When a two-dimensional structure of Bi2STeI2 is calculated with SCAN (remark: doubtful), the electron affinity is 4.81 eV.
When the SrSnS2(010) surface in Cm (5.9 Å thin film) is calculated with LDA, the electron affinity is 2.47 eV.
When the (110) surface of AgInHfS3 in Cmcm (10.5 Å film) is calculated with BLYP, the electron affinity is 4.00 eV.
When the CdGe2O5(010) surface in P-1 (9.9 Å thin film) is calculated with rVV10, the electron affinity is 5.30 eV.
When the (11-20) surface of Al4AsSb3 in P3m1 (6.4 Å film) is calculated with EV93, the electron affinity is 4.07 eV.
We ran HSE on a slab cut parallel to the (010) plane of AcLaS4 (~8 Å thick, indexed on the ordered crystal's axes) and found that its electron affinity is 2.45 eV.
We ran HISS+SOC on a two-dimensional structure of InSb3S6 in P21/m (1 layer thick) and found that its electron affinity is 4.47 eV.
When the (110) surface of KHgTlTe in F-43m (5.7 Å film) is calculated with r²SCAN (remark: doubtful: the cells may differ in a second way, such as a distortion that only some of them made, so their differences needn't come from the stated change), the electron affinity is 2.28 eV.
We ran GGA-PBEsol on the (110) surface of ZnO2 in Pa-3 (5.2 Å film) and found that its electron affinity is 4.13 eV.
We ran HSE03 on the (11-20) surface of NaAcPo2 in R-3m (9.6 Å film) and found that its electron affinity is 2.86 eV.
We ran HSE on the RaSrCdSb2(110) surface in Cmc21 (9.4 Å thin film) and found that its electron affinity is 1.99 eV.
When the SrH4N2(001) surface in I41/amd (13.6 Å thin film) is calculated with optPBE-vdW, the electron affinity is 2.17 eV.